| formula | symmetry | functional | result |
|---|---|---|---|
| orthorhombic Cd1 S3 Zn2 | Cmc2_1 | DD-RSH-CAM with spin-orbit coupling | theoretical excess of the least direct gap over the band gap by DD-RSH-CAM 0.00 eV |
| orthorhombic Ga1 Hg1 Sb1 Te1 | Pmm2 | r2SCAN+rVV10 | density 6.80 g/cm³; energy above competing phases 64 meV/atom; cohesive energy 2.39 eV/atom; states at Fermi level 0.03 per eV per atom |
| hexagonal C18 Ga17 Nb36 Pd1 | P-6m2 | DFT-r2SCAN | net magnetic moment 0.0 μB per atom |
| low-temperature LaIr2Si2 | - | r2SCAN, from the Fermi surface | mean plasma frequency 4.09 eV |